First-principles data

The reaction [C6H6N]* + TaCl5 → Cl* + [C6H6N]TaCl4* at a full inhibitor layer of aniline (bound by aniline → C6H6N* + ½ H2; 2.7 per nm²) on W(110) (clean surface) (1.48 nm² cell, gas at 10 Pa) was studied in transition-state theory on optB88-vdW//r2SCAN+rVV10 (remark: not checked against measurements; an unconfirmed saddle; the product can fall back, so it assumes a further step that takes 1 s; with estimated vibrations), where its common logarithm of the net per-site reaction rate in s⁻¹ at 250 °C, competition from other reactions ignored equals -3.7, its common logarithm of the net per-site reaction rate in s⁻¹ at 400 °C, competition from other reactions ignored equals -6.0 and its common logarithm of the net per-site reaction rate in s⁻¹ at 550 °C, competition from other reactions ignored equals -7.5.
The reaction Co(CO)2* + H2 → CoH(CO)2* + H* (with that H on an atom that held the fragment) on amorphous SiO2 with 4.1 OH per nm², carrying the product of O-H* + CoCp(CO)2 → O-Co(CO)2* + CpH (1.45 nm² cell, gas at 10 Pa) was studied in transition-state theory on optB88-vdW//r2SCAN+rVV10 (remark: not checked against measurements; a higher saddle may lie on the way; a lower path may exist; one patch of a glass that a learned potential made; other bonds change too; the precursor's own reaction is doubtful; the product can fall back, so it assumes a further step that takes 1 s; the slab has a lower form; with estimated vibrations), where its common logarithm of the net per-site reaction rate in s⁻¹ at 150 °C, competition from other reactions ignored equals -13.5, its common logarithm of the net per-site reaction rate in s⁻¹ at 250 °C, competition from other reactions ignored equals -12.9, its common logarithm of the net per-site reaction rate in s⁻¹ at 350 °C, competition from other reactions ignored equals -12.4 and its common logarithm of the net per-site reaction rate in s⁻¹ at 450 °C, competition from other reactions ignored equals -12.1.
Within optB88-vdW//r2SCAN+rVV10, the reaction N-H* + MoOCl4 → N-MoOCl3* + HCl on (111)-oriented TiN terminated by a full monolayer of NH instead of the next plane of nitrogen (0.93 nm² cell) (remark: r2SCAN+rVV10 missed its lab check on barriers; its electronic state is in doubt; the path was followed in a higher electronic state; the saddle may be that of another motion) is found to have a transition-state energy relative to the separated reactants of -0.42 eV.
The reaction CoCp(CO)2 → Co(C5H5)(CO)* + CO* (CoCp(CO)2 = dicarbonyl(cyclopentadienyl)cobalt) at a full inhibitor layer of aniline (bound by aniline → C6H6N* + ½ H2; 5.4 per nm²) on bare Cu(111) (1.48 nm² cell, gas at 10 Pa) was studied in transition-state theory on optB88-vdW//r2SCAN+rVV10 (remark: not checked against measurements; a surface atom is drawn up, over an unknown barrier; from a constrained structure, not a true saddle; with estimated vibrations), where its base-10 logarithm of the unimolecular rate constant from the adsorbed state in s⁻¹ at 250 °C equals -16.7.
The reaction Ru(PhEt)(Et-chd) → Ru(PhEt)* + Et-chd (Ru(PhEt)(Et-chd) = (1-ethyl-1,4-cyclohexadiene)(ethylbenzene)ruthenium) on amorphous WO3 with 4.1 OH per nm² (a model of tungsten's native oxide) (1.46 nm² cell, gas at 10 Pa) was studied in transition-state theory on HSE06-D3(BJ)//r2SCAN+rVV10 (remark: r2SCAN+rVV10 missed its lab check on sticking probabilities; a lower path may exist; an upper limit; from a constrained structure, not a true saddle; its electronic state is in doubt; one patch of a glass that a learned potential made; with estimated vibrations), where its log10 of the reaction probability per impingement at T = 250 °C equals -7.3.
The reaction O-H* + Mo(NMe2)4 → O-Mo(NMe2)3* + HNMe2 (Mo(NMe2)4 = tetrakis(dimethylamido)molybdenum) on amorphous HfO$_{2}$ with 6.7 OH/nm² (1.19 nm² cell) was studied in HSE06-D3(BJ)//r2SCAN+rVV10 (remark: not checked against measurements; one patch of a glass that a learned potential made), where its net reaction energy with reactants and products at infinite separation equals -1.42 eV.
The reaction HfCl4 → HfCl4* (between the inhibitors) at a full inhibitor layer of (dimethylamino)dimethyl(octyl)silane (bound by SiMe2(nOct)(NMe2) → SiC12H28N* + ½ H2; 1.9 per nm²) on Ru(0001) (clean surface) (1.57 nm² cell, gas at 10 Pa) was studied in transition-state theory on optB88-vdW//r2SCAN+rVV10 (remark: not checked against measurements; from a constrained structure, not a true saddle; the inhibitors move aside, over an unknown barrier; the top may be a constrained point on the way into the layer; with estimated vibrations), where its base-10 logarithm of the unimolecular rate constant from the adsorbed state in s⁻¹ at 250 °C equals 12.4, its log10 of the backward rate constant (s⁻¹) at 250 °C equals 2.2 and its log10 of the reaction probability per impingement at T = 250 °C equals 0.0.
Within transition-state theory on optB88-vdW//r2SCAN+rVV10, the reaction Ru(tmm)(CO)3 → Ru(tmm)(CO)2* + CO (Ru(tmm)(CO)3 = tricarbonyl(trimethylenemethane)ruthenium) at a full inhibitor layer of octylphosphonic acid (bound by OctPO3H2 + NH2* → PC8H18O3* + NH3; 4.3 per nm²), less one molecule per cell, on NH$_{2}$/NH-terminated amorphous Si$_{3}$N$_{4}$ (4.3 NH$_{2}$/nm², 4.3 NH/nm²) (1.16 nm² cell, gas at 10 Pa) (remark: not checked against measurements; a lower path may exist; a structure isn't fully relaxed; energies may be too low, as the slab itself rearranged; from a constrained structure, not a true saddle; its edge-sharing tetrahedra may be unusually reactive; one patch of a glass that a learned potential made; the reference layer relaxed to a lower form; the slab has a lower form; with estimated vibrations) is found to have a base-10 logarithm of the unimolecular rate constant from the adsorbed state in s⁻¹ at 250 °C of -53.6.
The reaction [C5H14NSi]* + Ru(tmm)(CO)3 → [C5H14NSi]Ru(tmm)(CO)2* + CO (Ru(tmm)(CO)3 = tricarbonyl(trimethylenemethane)ruthenium) at a full inhibitor layer of (dimethylamino)trimethylsilane (bound by SiMe3(NMe2) → SiC5H14N* + H*; 2.7 per nm²) on bare CoSi2(111), ending in a Si-Co-Si trilayer (1.10 nm² cell) was studied in rev-vdW-DF2//r2SCAN+rVV10 (remark: not checked against measurements; from a constrained structure, not a true saddle), where its transition-state energy relative to the separated reactants equals 3.19 eV and its barrier height measured from the adsorbed state equals 3.62 eV.
The reaction Ru(acac)(CO)2* + H2 → RuH(CO)2* + Hacac on hydroxylated monoclinic ZrO2(-111), with 4.5 bridging OH per nm², carrying the product of Ru(acac)2(CO)2 → Ru(acac)(CO)2* + acac* (1.33 nm² cell) was studied in optB88-vdW//r2SCAN+rVV10 (remark: not checked against measurements; the precursor's own reaction is doubtful), where its reaction energy from the separated reactants to the adsorbed products equals 1.23 eV, its net reaction energy with reactants and products at infinite separation equals 1.83 eV and its desorption energy of the gaseous by-product equals 0.60 eV.
Within rev-vdW-DF2//r2SCAN+rVV10, the reaction MoF6 → MoF5* + F* at a full inhibitor layer of acetylacetone (enol) (bound by Hacac → C5H7O2* + ½ H2; 3.3 per nm²) on bare Mo(110) (1.54 nm² cell) (remark: not checked against measurements; the adsorbed precursor is ionized, so this holds only at about one per cell) is found to have a barrier height measured from the adsorbed state of 1.91 eV.
Within r2SCAN+rVV10, MoO2Cl2 adsorbed on a full inhibitor layer of acetic acid (bound by AcOH → C2H3O2* + ½ H2; 5.2 per nm²) on bare TaN(100), cubic phase, distorted (1.54 nm² cell) (remark: not checked against measurements; the adsorbed precursor is ionized, so this holds only at about one per cell; the ideal slab's distortion is peculiar to this cell) is found to have an energy of molecular adsorption, with negative values meaning bound of -1.09 eV.
Within optB88-vdW//r2SCAN+rVV10, the reaction O-H* + Ru(tmm)(CO)3 → O-Ru(CO)3(tmm·H)* (Ru(tmm)(CO)3 = tricarbonyl(trimethylenemethane)ruthenium) at a full inhibitor layer of bis(dimethylamino)dimethylsilane (bound by SiMe2(NMe2)2 + H* → SiC4H12N* + C2H7N; 1.9 per nm²) on non-crystalline RuO$_{2}$ skin on Ru(0001) carrying 3.8 OH groups per nm² (native oxide of ruthenium, modelled) (1.57 nm² cell) (remark: not checked against measurements; from a constrained structure, not a true saddle; its electronic state is in doubt; one patch of a glass that a learned potential made; the true top may be higher) is found to have a transition-state energy relative to the separated reactants of 0.95 eV and a ΔE$_{TS}$, inhibited minus uninhibited surface, each at its best site of 1.13 eV.
The reaction Ge-H* + Ru(EtCp)2 → Ge-Ru(EtCp)* + EtCpH (Ru(EtCp)2 = bis(ethylcyclopentadienyl)ruthenium) at a full inhibitor layer of (dimethylamino)trimethylsilane (bound by SiMe3(NMe2) + H* → SiC3H9* + C2H7N; 3.3 per nm²), less one molecule per cell, on Si0.5Ge0.5(100), with OH on each dimer's Si and H on its Ge, on alternate sides of the row (1.22 nm² cell, gas at 10 Pa) was studied in transition-state theory on optB88-vdW//r2SCAN+rVV10 (remark: not checked against measurements; a higher saddle may lie on the way; from a constrained structure, not a true saddle; one random arrangement of the alloy; the separated products may be too high; with estimated vibrations), where its common logarithm of the net per-site reaction rate in s⁻¹ at 150 °C, competition from other reactions ignored equals -30.8, its common logarithm of the net per-site reaction rate in s⁻¹ at 250 °C, competition from other reactions ignored equals -25.0 and its common logarithm of the net per-site reaction rate in s⁻¹ at 350 °C, competition from other reactions ignored equals -21.1.
The reaction Si2H6 → SiH2(SiH3)* + H* (with one of the surface's OH pulled off it and onto the Si, so that the unit has no bond to the surface) on amorphous Al2O3 with 7.2 OH per nm² (1.11 nm² cell) was studied in HSE06-D3(BJ)//r2SCAN+rVV10 (remark: not checked against measurements; a product has no bond to the surface, and might desorb; one patch of a glass that a learned potential made; the slab has a lower form), where its reaction energy from the separated reactants to the adsorbed products equals -0.30 eV.
Within transition-state theory on rev-vdW-DF2//r2SCAN+rVV10, the reaction [C4H9S]* + MoCl5 → Cl* + [C4H9S]MoCl4 at a full inhibitor layer of butanethiol (bound by BuSH → C4H9S* + ½ H2; 6.1 per nm²) on Co(0001) (clean surface) (1.47 nm² cell, gas at 10 Pa) (remark: not checked against measurements; a higher saddle may lie on the way; an inhibitor lifts off the surface, over an unknown barrier; from a constrained structure, not a true saddle; includes a rearrangement of the surface; the adsorbed precursor is ionized, so this holds only at about one per cell; the separated products may be too high; the top may be a constrained point on the way into the layer; with estimated vibrations) is found to have a common logarithm of the net per-site reaction rate in s⁻¹ at 250 °C, competition from other reactions ignored of -20.7, a common logarithm of the net per-site reaction rate in s⁻¹ at 400 °C, competition from other reactions ignored of -16.3 and a common logarithm of the net per-site reaction rate in s⁻¹ at 550 °C, competition from other reactions ignored of -13.4.
Within transition-state theory on optB88-vdW//r2SCAN+rVV10, the reaction MoO2Cl2 → MoOCl2* + O* at a full inhibitor layer of aniline (bound by aniline → C6H6N* + H*; 4.5 per nm²) on bare C54-TiSi2(001) (1.57 nm² cell, gas at 10 Pa) (remark: not checked against measurements; from a constrained structure, not a true saddle; the slab has a lower form; the top may be a constrained point on the way into the layer; with estimated vibrations) is found to have a base-10 logarithm of the unimolecular rate constant from the adsorbed state in s⁻¹ at 400 °C of 1.0.
Within transition-state theory on optB88-vdW//r2SCAN+rVV10, H2 adsorbed on O-Mo(NtBu)2(NMe2)* on amorphous Ta$_{2}$O$_{5}$ (4.7 OH nm⁻²) formed from (tBuN)2(NMe2)2Mo and O-H* by HNMe2 elimination (1.27 nm² cell) (remark: not checked against measurements; one patch of a glass that a learned potential made; the reference surface relaxed to a lower form; the slab has a lower form) is found to have a log10 k$_{des}$ (k$_{des}$ in s⁻¹) for desorption of the intact molecule at 150 °C of 12.9, a log10 k$_{des}$ (k$_{des}$ in s⁻¹) for desorption of the intact molecule at 250 °C of 12.9, a log10 k$_{des}$ (k$_{des}$ in s⁻¹) for desorption of the intact molecule at 350 °C of 12.9 and a log10 k$_{des}$ (k$_{des}$ in s⁻¹) for desorption of the intact molecule at 450 °C of 12.8.
Within transition-state theory on rev-vdW-DF2//r2SCAN+rVV10, the reaction MoO2Br* + H2 → MoHO2* + HBr on amorphous MoO3 with 4.1 OH per nm² (a model of molybdenum's native oxide), carrying the product of O-H* + MoO2Br2 → O-MoO2Br* + HBr (1.46 nm² cell, gas at 10 Pa) (remark: not checked against measurements; one patch of a glass that a learned potential made; the precursor's own reaction is doubtful) is found to have a k$_{B}$ T² d ln k/dT for the reaction from the adsorbed state at 250 °C of 1.24 eV, a base-10 logarithm of the unimolecular rate constant from the adsorbed state in s⁻¹ at 250 °C of -2.5, a log10 of the backward rate constant (s⁻¹) at 250 °C of 10.4, an Arrhenius desorption energy E$_{des}$ of the gaseous product, T = 250 °C of 0.20 eV, a log10 of the first-order rate constant for desorption of the gaseous product in s⁻¹ at 250 °C of 12.9 and a log10 of the reaction probability per impingement at T = 250 °C of -14.8.
The reaction Si-H* + HfCp(NMe2)3 → Si-Hf(NMe2)3* + CpH (HfCp(NMe2)3 = (cyclopentadienyl)tris(dimethylamido)hafnium) on Si(110), with one H on each top Si atom (1.25 nm² cell) was studied in r2SCAN+rVV10, where its H–C separation at the saddle point for the bond that forms equals 1.14 angstrom, its Hf–Si separation at the saddle point for the bond that forms equals 3.57 angstrom, its Si–H separation at the saddle point for the bond that breaks equals 2.57 angstrom and its lower bound on the saddle-point imaginary frequency equals 28 cm-1.
The reaction Ru(CO)3(C4H5)* + H2 → Ru(CO)2(C4H5)(H2)* + CO on wurtzite CoO(0001) with 5.7 bridging OH per nm² (a model of cobalt's native oxide), carrying the product of Ru(tmm)(CO)3 → C7H5O3Ru* + H* (by C-H scission, and then H2O leaves to the gas, taking the surface's OH with it) (1.40 nm² cell, gas at 10 Pa) was studied in transition-state theory on optB88-vdW//r2SCAN+rVV10 (remark: not checked against measurements; a lower path may exist; the precursor's own reaction is doubtful; this method nearly closes the oxide's gap), where its k$_{B}$ T² d ln k/dT for the reaction from the adsorbed state at 250 °C equals 1.30 eV, its base-10 logarithm of the unimolecular rate constant from the adsorbed state in s⁻¹ at 250 °C equals -1.4, its log10 of the backward rate constant (s⁻¹) at 250 °C equals 7.3 and its log10 of the reaction probability per impingement at T = 250 °C equals -14.8.